Relaxed structures from a DFT study of Ga on P's site at the B core of the 30° Shockley partial in BP (F-43m)

They can include metastable forms and reference structures, such as a clean host or a free molecule. Learned potentials proposed many of the starting structures, and made any amorphous part.

The defect in the dipole's cell (B288GaP287, charge -1, net moment 1 μB), relaxed in r2SCAN:
576
Lattice="17.1489 -15.7539 0.7958 16.2748 15.7539 -0.6512 0 0 12.8304" pbc="T T T"
B 10.007 5.541 -0.208
P 10.008 7.526 -0.24
B 11.878 8.187 -0.151
B 22.994 8.188 -0.197
P 13.77 4.908 -0.101
P 19.335 4.909 -0.084
B 15.624 5.56 -0.081
B 21.172 5.572 -0.127
P 15.607 7.525 -0.093
P 21.155 7.525 -0.136
B 17.461 8.176 -0.089
P 17.467 10.139 -0.067
P 11.891 10.166 -0.136
B 13.77 10.805 -0.071
B 19.317 10.79 -0.086
P 17.544 2.288 -0.016
B 13.817 2.943 -0.049
B 19.378 2.948 -0.042
P 13.833 12.773 -0.001
P 19.343 12.752 -0.034
B 15.7 13.428 0.021
P 10.334 -0.368 0.145
P 15.791 -0.334 0.083
B 12.126 0.312 0.073
B 17.62 0.323 0.063
B 10.366 -2.345 0.241
B 21.459 -2.287 0.208
P 23.421 -5.549 0.359
B 8.578 -5.027 0.377
B 25.292 -4.871 0.442
P 8.58 -3.116 0.373
P 25.297 -2.863 0.392
P 6.719 -5.63 0.468
B 4.907 -2.349 0.573
B 27.221 -2.25 0.726
P 4.957 -0.354 0.705
B 3.176 0.331 0.788
P 32.969 -0.337 0.929
B 31.154 0.337 0.972
P 3.363 2.309 0.958
B 5.263 2.951 1.032
P 27.373 -0.28 1.085
P 5.305 4.922 1.102
B 27.601 3.026 1.228
P 27.619 4.966 1.257
B 7.188 5.551 1.257
B 9.071 8.21 1.325
P 9.144 2.239 1.431
P 25.769 2.395 1.408
P 10.963 4.896 1.427
B 23.934 5.608 1.372
P 23.923 7.547 1.379
B 11.003 2.926 1.491
B 22.142 2.967 1.501
P 16.559 4.905 1.531
P 22.105 4.926 1.463
B 12.825 5.56 1.484
B 18.405 5.56 1.52
P 12.813 7.532 1.468
P 18.386 7.52 1.509
B 14.677 8.18 1.508
B 20.231 8.174 1.48
P 14.688 10.148 1.532
P 20.231 10.127 1.498
B 16.552 10.799 1.548
P 7.674 -0.543 1.598
B 20.406 0.33 1.635
P 14.762 2.286 1.58
P 20.318 2.295 1.56
B 16.605 2.943 1.576
P 16.598 12.765 1.609
B 18.452 13.423 1.599
B 16.825 -12.771 1.747
P 13.025 -0.344 1.71
P 18.574 -0.331 1.669
P 24.079 -0.278 1.661
B 9.384 0.29 1.715
B 14.854 0.323 1.679
P 14.969 -13.433 1.754
P 16.868 -10.807 1.806
B 18.728 -10.154 1.823
P 18.745 -8.187 1.847
B 15.034 -7.53 1.842
P 15.02 -5.571 1.831
B 16.864 -4.914 1.82
P 11.288 -2.981 1.847
P 16.82 -2.951 1.774
B 13.111 -2.308 1.786
B 18.661 -2.295 1.771
B 13.186 -10.139 1.853
P 13.19 -8.186 1.871
B 20.608 -7.536 1.888
P 20.602 -5.564 1.87
B 11.319 -4.939 1.885
B 22.464 -4.904 1.928
P 22.432 -2.93 1.857
B 24.29 -2.238 1.92
P 24.353 -8.21 2.03
B 9.497 -7.564 1.967
P 9.49 -5.623 1.974
B 7.65 -2.438 1.964
B 25.766 0.536 1.983
P 26.232 -5.549 2.096
B 5.799 -4.983 2.095
P 5.812 -3.039 2.127
B 28.116 -4.921 2.255
P 28.154 -2.947 2.323
B 6.029 0.294 2.279
B 30.06 -2.314 2.399
P 2.268 -0.343 2.376
B 0.452 0.331 2.421
P 30.246 -0.334 2.561
B 28.466 0.338 2.636
P 6.214 2.259 2.628
P 28.513 2.332 2.777
B 8.131 2.867 2.941
P 8.132 4.87 2.905
B 26.699 5.617 2.882
B 24.84 3.115 2.975
P 24.84 5.015 2.971
B 10.006 5.548 2.994
P 10.003 7.54 2.965
B 23.001 8.181 3.01
P 11.961 2.272 3.141
P 23.056 2.334 3.108
P 13.767 4.906 3.107
P 19.339 4.908 3.122
B 15.623 5.559 3.126
B 21.177 5.572 3.078
P 15.607 7.524 3.115
P 21.157 7.525 3.071
B 11.876 8.191 3.057
B 17.462 8.176 3.118
P 17.47 10.14 3.14
P 11.888 10.169 3.08
B 13.765 10.807 3.139
B 19.324 10.793 3.121
B 23.092 0.354 3.211
P 17.549 2.288 3.19
B 13.812 2.94 3.161
B 19.383 2.947 3.163
P 13.809 12.776 3.206
P 19.362 12.757 3.171
B 15.683 13.43 3.227
P 17.727 -13.438 3.34
P 15.806 -0.333 3.287
P 21.304 -0.318 3.275
B 12.068 0.311 3.303
B 17.637 0.325 3.265
B 14.074 -12.761 3.385
B 19.6 -12.776 3.364
P 14.101 -10.801 3.437
P 19.65 -10.81 3.428
B 15.95 -10.148 3.42
P 15.961 -8.185 3.442
B 17.813 -7.532 3.446
P 17.801 -5.568 3.434
B 14.089 -4.92 3.435
P 14.047 -2.96 3.391
P 19.61 -2.949 3.397
B 15.879 -2.297 3.365
B 21.458 -2.282 3.417
P 10.233 -0.375 3.374
B 21.524 -10.166 3.489
P 10.426 -8.201 3.547
P 21.545 -8.189 3.509
B 12.265 -7.536 3.486
P 12.253 -5.583 3.477
B 19.654 -4.914 3.454
B 10.352 -2.331 3.453
B 23.417 -7.538 3.601
P 23.421 -5.548 3.569
B 8.554 -4.962 3.591
P 8.54 -3.002 3.589
P 25.306 -2.873 3.605
P 6.718 -5.625 3.677
B 25.296 -4.871 3.657
B 4.941 -2.352 3.778
B 27.236 -2.267 3.924
P 5.079 -0.373 3.886
B 25.798 0.531 3.872
B 3.249 0.322 3.966
P 27.477 -0.298 4.19
P 32.943 -0.337 4.157
B 31.123 0.334 4.206
P 3.376 2.303 4.157
B 5.271 2.943 4.229
P 5.309 4.918 4.304
B 27.615 3.029 4.407
P 25.792 2.389 4.475
P 27.624 4.967 4.456
B 7.19 5.55 4.462
B 9.069 8.214 4.537
P 9.118 2.229 4.646
P 10.957 4.891 4.633
B 23.933 5.61 4.605
P 23.923 7.549 4.603
B 10.99 2.917 4.698
B 22.134 2.976 4.715
P 16.56 4.905 4.738
P 22.101 4.93 4.677
B 12.821 5.557 4.691
B 18.405 5.559 4.726
P 12.811 7.53 4.675
P 18.385 7.519 4.716
B 14.677 8.179 4.714
B 20.23 8.171 4.688
P 14.688 10.147 4.739
P 20.228 10.124 4.708
P 24.177 -0.268 4.758
P 14.765 2.286 4.784
P 20.312 2.297 4.776
B 16.607 2.943 4.782
B 16.552 10.798 4.753
P 16.598 12.764 4.808
B 18.456 13.423 4.797
P 13.043 -0.343 4.9
P 18.563 -0.33 4.892
B 14.865 0.323 4.873
B 20.386 0.332 4.866
P 14.961 -13.434 4.969
B 16.82 -12.771 4.96
P 16.865 -10.807 5.015
B 18.726 -10.152 5.033
P 15.02 -5.571 5.04
B 16.863 -4.914 5.029
P 11.292 -2.981 5.047
P 16.816 -2.952 4.98
B 13.115 -2.307 4.989
B 18.654 -2.295 4.976
B 9.275 0.279 4.984
B 13.188 -10.137 5.058
P 13.191 -8.185 5.078
P 18.745 -8.185 5.055
B 15.035 -7.53 5.05
B 20.608 -7.532 5.096
P 20.605 -5.559 5.078
B 11.321 -4.94 5.087
B 22.468 -4.896 5.136
P 22.439 -2.918 5.063
B 24.31 -2.226 5.104
P 24.353 -8.21 5.239
B 9.498 -7.564 5.164
P 9.492 -5.624 5.162
P 26.226 -5.543 5.319
B 5.794 -4.987 5.307
B 7.624 -2.431 5.262
P 5.799 -3.046 5.354
B 28.108 -4.915 5.473
P 28.139 -2.937 5.551
B 30.04 -2.309 5.616
P 2.296 -0.344 5.559
B 0.479 0.331 5.609
B 5.913 0.312 5.552
P 7.614 -0.539 5.665
P 30.157 -0.324 5.797
P 6.189 2.271 5.85
B 28.311 0.359 5.878
P 28.467 2.337 5.99
P 8.128 4.872 6.115
B 26.704 5.608 6.087
B 8.12 2.875 6.153
B 24.9 2.964 6.174
P 24.872 4.934 6.173
B 10.006 5.543 6.198
P 10.006 7.529 6.169
B 22.994 8.189 6.218
P 11.97 2.275 6.344
P 23.075 2.324 6.302
P 13.769 4.908 6.314
P 19.335 4.909 6.331
B 15.624 5.56 6.334
B 21.172 5.572 6.288
P 15.606 7.525 6.322
P 21.155 7.525 6.279
B 11.875 8.189 6.263
B 17.461 8.175 6.325
P 17.466 10.139 6.348
P 11.885 10.169 6.291
B 13.766 10.806 6.343
B 19.317 10.789 6.329
B 23.216 0.382 6.386
P 17.543 2.288 6.399
B 13.817 2.943 6.366
B 19.377 2.949 6.373
P 13.821 12.774 6.405
P 19.343 12.752 6.381
B 15.694 13.428 6.425
P 17.736 -13.438 6.542
P 15.791 -0.334 6.498
P 21.372 -0.316 6.461
B 12.127 0.313 6.489
B 17.62 0.324 6.478
B 14.051 -12.768 6.596
B 19.606 -12.778 6.566
P 14.093 -10.805 6.646
P 19.653 -10.812 6.633
B 15.945 -10.15 6.628
P 15.959 -8.187 6.65
P 17.803 -5.567 6.641
B 14.086 -4.919 6.644
P 14.045 -2.959 6.601
P 19.606 -2.944 6.596
B 15.878 -2.297 6.574
B 21.446 -2.284 6.616
P 10.334 -0.368 6.56
B 21.526 -10.169 6.694
P 21.546 -8.191 6.715
B 12.263 -7.538 6.694
B 17.812 -7.532 6.654
P 12.248 -5.583 6.686
B 19.656 -4.911 6.662
B 10.367 -2.345 6.657
P 10.421 -8.199 6.754
B 23.416 -7.537 6.809
P 23.419 -5.545 6.78
B 8.578 -5.027 6.793
P 8.58 -3.116 6.789
P 25.271 -2.845 6.831
P 6.72 -5.63 6.883
B 25.286 -4.858 6.881
B 4.907 -2.349 6.988
P 4.957 -0.354 7.12
B 27.203 -2.253 7.162
B 3.176 0.331 7.203
P 32.966 -0.338 7.341
B 31.152 0.335 7.386
P 3.362 2.308 7.373
B 5.263 2.95 7.447
P 27.365 -0.284 7.513
P 5.303 4.92 7.517
B 27.598 3.027 7.642
P 27.618 4.966 7.671
B 7.186 5.55 7.67
B 9.075 8.202 7.731
P 9.144 2.239 7.845
P 25.767 2.392 7.824
P 10.962 4.899 7.839
B 23.934 5.608 7.787
P 23.923 7.547 7.794
B 11.002 2.928 7.904
B 22.141 2.968 7.916
P 16.559 4.905 7.947
P 22.105 4.926 7.879
B 12.824 5.561 7.898
B 18.405 5.56 7.935
P 12.812 7.533 7.883
P 18.386 7.52 7.925
B 14.676 8.181 7.922
B 20.231 8.173 7.896
P 14.687 10.149 7.947
P 20.231 10.127 7.913
P 7.674 -0.543 8.013
P 14.762 2.286 7.995
P 20.317 2.297 7.977
B 16.605 2.943 7.992
B 16.55 10.8 7.962
P 16.592 12.766 8.02
B 18.449 13.423 8.011
P 13.025 -0.344 8.126
P 18.575 -0.33 8.084
P 24.058 -0.262 8.05
B 9.384 0.29 8.13
B 14.855 0.323 8.094
B 20.404 0.333 8.052
P 14.967 -13.434 8.169
B 16.823 -12.772 8.162
P 16.867 -10.807 8.22
B 18.727 -10.155 8.238
P 15.021 -5.57 8.246
B 16.865 -4.914 8.236
P 16.822 -2.951 8.189
B 13.112 -2.307 8.202
B 18.664 -2.294 8.184
B 13.185 -10.139 8.268
P 13.19 -8.186 8.286
P 18.745 -8.186 8.262
B 15.035 -7.53 8.258
B 20.607 -7.536 8.304
P 20.607 -5.561 8.287
B 11.319 -4.939 8.3
B 22.468 -4.896 8.349
P 11.289 -2.981 8.262
P 22.417 -2.914 8.25
B 24.203 -2.175 8.271
P 24.352 -8.212 8.447
B 9.497 -7.564 8.383
P 9.491 -5.622 8.389
B 7.649 -2.439 8.38
B 25.756 0.532 8.399
P 26.221 -5.561 8.535
B 5.799 -4.983 8.51
P 5.811 -3.039 8.543
B 28.106 -4.917 8.682
B 6.028 0.294 8.694
P 28.156 -2.937 8.766
B 30.066 -2.316 8.806
P 2.266 -0.343 8.789
B 0.45 0.33 8.835
P 30.245 -0.334 8.975
P 6.213 2.258 9.043
B 28.471 0.352 9.052
P 28.515 2.338 9.189
P 8.132 4.87 9.32
B 26.699 5.617 9.297
B 8.131 2.867 9.356
B 24.84 3.114 9.391
P 24.84 5.013 9.386
B 10.006 5.547 9.409
P 10.004 7.536 9.38
B 23.001 8.18 9.426
P 23.057 2.333 9.525
P 13.767 4.906 9.522
P 19.339 4.908 9.538
B 15.622 5.56 9.541
B 21.178 5.57 9.495
P 15.606 7.525 9.529
P 21.158 7.524 9.487
B 11.876 8.19 9.472
B 17.461 8.177 9.533
P 11.888 10.169 9.496
B 19.323 10.793 9.535
B 23.092 0.355 9.622
P 11.96 2.274 9.556
P 17.549 2.288 9.606
B 13.812 2.94 9.576
B 19.384 2.947 9.58
P 17.469 10.141 9.554
B 13.765 10.808 9.554
P 13.812 12.777 9.621
P 19.359 12.757 9.585
B 15.684 13.429 9.642
P 15.807 -0.333 9.703
P 21.305 -0.316 9.69
B 12.067 0.312 9.718
B 17.638 0.325 9.681
P 17.725 -13.44 9.754
B 14.075 -12.758 9.8
B 19.596 -12.779 9.779
P 19.647 -10.815 9.843
B 15.951 -10.146 9.835
P 17.803 -5.567 9.849
P 14.05 -2.959 9.807
P 19.615 -2.948 9.814
B 15.883 -2.297 9.781
B 21.459 -2.278 9.826
P 10.233 -0.375 9.79
P 14.103 -10.799 9.852
B 21.517 -10.174 9.904
P 15.962 -8.184 9.857
P 21.539 -8.202 9.923
B 12.266 -7.536 9.901
B 17.814 -7.531 9.861
P 12.253 -5.583 9.893
B 14.09 -4.919 9.85
B 19.656 -4.913 9.869
Ga 25.368 -2.875 9.927
B 10.352 -2.331 9.868
P 10.427 -8.201 9.962
B 23.398 -7.552 10.015
P 23.432 -5.572 9.985
B 8.553 -4.963 10.006
P 8.54 -3.002 10.004
P 6.717 -5.625 10.092
B 25.281 -4.974 10.097
B 4.939 -2.352 10.193
P 5.078 -0.373 10.301
B 25.813 0.525 10.282
B 27.335 -2.218 10.391
B 3.248 0.321 10.381
P 27.503 -0.285 10.612
P 32.944 -0.337 10.572
B 31.125 0.334 10.621
P 3.375 2.302 10.572
B 5.27 2.941 10.644
P 5.308 4.916 10.719
B 27.616 3.031 10.822
P 25.794 2.385 10.889
P 27.624 4.968 10.871
B 7.189 5.548 10.878
P 10.956 4.893 11.05
B 23.933 5.609 11.021
P 23.923 7.548 11.019
B 9.077 8.199 10.965
P 9.118 2.23 11.062
B 10.99 2.919 11.114
B 22.137 2.969 11.134
P 22.103 4.926 11.095
B 12.822 5.557 11.107
B 18.405 5.56 11.141
P 12.812 7.529 11.09
P 18.385 7.519 11.132
B 14.677 8.179 11.13
B 20.23 8.171 11.103
P 20.228 10.125 11.123
P 24.192 -0.279 11.158
P 14.765 2.287 11.2
P 20.314 2.296 11.193
B 16.607 2.943 11.197
P 16.56 4.906 11.153
P 14.69 10.147 11.153
B 16.553 10.798 11.169
P 16.597 12.764 11.225
B 18.455 13.423 11.214
P 13.042 -0.343 11.315
P 18.565 -0.33 11.309
B 14.865 0.323 11.289
B 20.389 0.331 11.282
P 14.961 -13.434 11.384
B 16.819 -12.771 11.375
P 16.865 -10.807 11.43
B 18.726 -10.153 11.447
B 16.864 -4.914 11.444
P 16.82 -2.951 11.398
B 13.115 -2.307 11.404
B 18.661 -2.295 11.395
B 9.275 0.279 11.399
B 13.189 -10.136 11.473
P 13.192 -8.184 11.493
P 18.745 -8.185 11.471
B 15.035 -7.529 11.465
B 20.608 -7.535 11.51
P 15.021 -5.57 11.455
P 20.608 -5.56 11.492
B 11.321 -4.94 11.502
B 22.474 -4.904 11.546
P 11.292 -2.981 11.462
P 22.447 -2.923 11.475
B 9.498 -7.565 11.579
P 9.492 -5.625 11.577
B 24.24 -2.173 11.65
P 24.354 -8.215 11.652
P 26.224 -5.571 11.715
B 5.793 -4.987 11.722
B 7.623 -2.431 11.677
P 5.798 -3.046 11.769
B 28.107 -4.914 11.882
P 28.179 -2.929 11.961
P 2.296 -0.344 11.975
B 0.479 0.331 12.025
B 5.913 0.312 11.967
B 30.064 -2.314 12.05
P 7.613 -0.539 12.079
P 30.164 -0.324 12.215
B 28.326 0.377 12.289
P 6.189 2.27 12.265
P 28.474 2.345 12.406
P 8.128 4.871 12.531
B 26.704 5.607 12.503
B 8.12 2.875 12.569
B 24.903 2.962 12.589
P 24.872 4.933 12.589
P 23.082 2.314 12.725
B 23.228 0.358 12.806
P 11.97 2.276 12.76
P 21.378 -0.322 12.876
P 17.735 -13.438 12.958
B 14.055 -12.763 13.012
B 19.606 -12.779 12.982
P 19.653 -10.812 13.048
B 15.947 -10.149 13.044
P 14.044 -2.959 13.016
P 19.611 -2.947 13.021
B 15.878 -2.298 12.99
P 14.095 -10.802 13.061
B 21.526 -10.17 13.109
P 15.96 -8.186 13.065
P 21.546 -8.192 13.129
B 12.263 -7.538 13.109
B 17.813 -7.532 13.069
P 12.248 -5.583 13.101
P 17.803 -5.567 13.056
B 14.086 -4.92 13.059
B 19.656 -4.913 13.075
P 10.422 -8.2 13.169
B 23.417 -7.541 13.222
